Task: estimate the DFT-HSE06 result for Si39C41 (P1).
Answer: computed energy gap 3.05 eV